Computed values

## Ce-doped tetragonal Hf<sub>0.5</sub>Zr<sub>0.5</sub>O<sub>2</sub> (P42/nmc) with 6.25% of the cation sites substituted, epitaxially strained to the (001) plane of the polar phase at -3% biaxial strain, in its own lowest-energy orientation, single Hf<sub>15</sub>Zr<sub>15</sub>Ce<sub>2</sub>O<sub>64</sub> SQS
r2SCAN+rVV10 results
average effective coordination number of Ce: 7.5
mean bond distance of Ce to its bonded neighbours: 2.272 Å
average effective coordination number of Hf: 6.4
mean bond distance of Hf to its bonded neighbours: 2.121 Å
average effective coordination number of Zr: 6.7
mean bond distance of Zr to its bonded neighbours: 2.142 Å

## amorphous SiO<sub>2</sub> with 4.1 OH per 100 Å² of surface, inhibitor layer of butanethiol (bound by BuSH + OH* → C4H9S* + H2O), 1.45 nm² surface unit cell
HSE06-D3(BJ)//r2SCAN+rVV10 results
remark: r2SCAN+rVV10 missed its lab check on layers' densities and losses; one patch of a glass that a learned potential made; the full layer is unfavourable at 200 °C and 100 Pa; the slab has a lower form; this layer may not form
reaction energy per molecule for raising the grafting density from 2.8 to 3.4 nm⁻²: 0.53 eV
reaction energy per molecule for raising the grafting density from 3.4 to 4.1 nm⁻²: 1.00 eV

## p-OSG (SiCOH) with 2 CH3 per 3 Si (cell composition Si<sub>27</sub>C<sub>18</sub>O<sub>45</sub>H<sub>54</sub>), one Ar atom, deepest energy well in a single cell, centered 2.88 Å from the closest atom of the undisturbed matrix, with a closest contact of 3.01 Å between Ar and H
r2SCAN+rVV10 results
remark: not checked against measurements; the glass is a bond-switching model
solution energy E<sub>sol</sub> (gas-phase reference, negative = bound): -0.20 eV
ZPE term in the dissolution energy: 0.01 eV

## In-Zn-O in the amorphous phase (In:Zn at. ratio 1:1), O atom (of a hydroxyl; neighbours In at 2.25 Å (which has 5 O), In at 2.31 Å (5 O), In at 2.50 Å (5 O); H at 0.973 Å; 0.97 Å from the defect) at interstitial H (charge -1; as a hydroxyl; nearest metals In at 2.6 Å, Zn at 2.6 Å, In at 2.6 Å, Zn at 2.7 Å and In at 2.9 Å)
HSE06 on r2SCAN geometries results
remark: such values missed their lab check; a learned potential made the glass; it may ionize in a larger cell; metals trap two of the electrons, and in HSE06 such forms are almost never as stable as charge +1
¹⁷O QCC (C_Q): -6.25 MHz
EFG asymmetry parameter η: 0.54

## a-In–Ga–Zn–O with cation ratio In:Ga:Zn = 2:1:1, In atom (neighbours O at 2.11, 2.15, 2.16, 2.18, 2.23 and 2.33 Å; nearest metal In at 3.07 Å; 3.88 Å from the defect) at an O vacancy (charge +1; the missing O was bonded to 2 In and 2 Zn; nearest metals In at 2.1 Å, Zn at 2.2 Å, In at 2.3 Å, Zn at 2.5 Å and Zn at 3.5 Å)
r²SCAN results
remark: a learned potential made the glass; it may ionize in a larger cell; this form is never the stable one in HSE06
N<sub>s</sub>↑ − N<sub>s</sub>↓ in the atom's PAW sphere: 0.002 electrons
α minus β p-electron population in the atom's PAW sphere: -0.001 electrons
d contribution to the atomic spin moment inside the PAW sphere: 0.000 electrons

## Si2ON2 [Cmc21], Mo on Si's site
DD-RSH-CAM results
remark: less sure for a partly filled d or f shell; the host's gap may be too wide
transition level ε(+2/+1) measured from the VBM: 1.55 eV
transition level ε(+2/+1) measured down from the CBM: 6.55 eV
transition level ε(+1/0) measured from the VBM: 2.97 eV
transition level ε(+1/0) measured down from the CBM: 5.14 eV
transition level ε(0/−1) measured from the VBM: 5.65 eV
transition level ε(0/−1) measured down from the CBM: 2.45 eV

## low-density amorphous structure of InGaZnO<sub>4</sub> at 5.53 grams per cubic centimetre, In atom (bonded to 6 O; 3.83 Å from the defect) at interstitial H (charge -1; as a hydroxyl; nearest metals In at 2.5 Å, Ga at 2.6 Å, In at 2.8 Å, In at 2.8 Å and Zn at 2.9 Å)
r²SCAN results
remark: not checked against measurements; a learned potential made the glass; it may ionize in a larger cell; metals trap two of the electrons, and in HSE06 such forms are almost never as stable as charge +1; without the cell's charged background, about 0.2 eV higher per unit of positive charge; with the core hole its sign may differ
initial-state In 1s binding energy relative to the average for indium in the defect-free film: 0.07 eV
ΔE<sub>B</sub>(In 1s, initial state) with respect to the same site in the defect-free cell: 0.10 eV

## tetragonal perovskite barium titanium oxide, N-on-O substitution (N<sub>O</sub>), Wyckoff 2c, CN = 2 (Ti), d<sub>avg</sub> = 1.99 Å, μ<sub>i</sub> = μ<sub>i</sub>(elemental phase)
r2SCAN with HSE06 band edges results
remark: the perfect host is probably unstable at 0 K; not checked against measurements
formation energy (E<sub>F</sub> = E<sub>g</sub>/2): 5.00 eV
equilibrium charge state for a mid-gap Fermi level: -1 e

## the transition state of the gas-phase ligand exchange Ta((CH3)3CN)(N(CH3)2)3 + Si2H6 → TaH((CH3)3CN)(N(CH3)2)2 + CH3N(CH3)SiH2SiH3, singlet path
ωB97X-D3(BJ) results
Si-N distance (forming bond): 1.89 Å
Si–N Mayer bond order (forming bond): 0.74

## gaseous GeHI2, name: diiodogermyl radical
B2GP-PLYP-D3(BJ)//ωB97X-D3(BJ) results
remark: not checked against measurements
vertical ionization energy: 8.23 eV
adiabatic ionization energy (AIE): 7.52 eV
electron affinity (adiabatic): 3.15 eV

## the gas-phase reaction BH2(vinyl) → BH3 + C2H2
ωB97M(2)//ωB97M-V results
remark: not checked against measurements; the saddle lies below the separated products
H<sub>TS</sub> − H<sub>reactants</sub> at 298 K, single step: 175.4 kJ mol⁻¹

## 4H polytype of LaGaO<sub>3</sub>, at equilibrium lattice parameters
HSE06 on r2SCAN+rVV10 geometries results
remark: not checked against measurements; the 4H hexagonal cell's phonons weren't tested
energy relative to perovskite: 406.2 meV per formula unit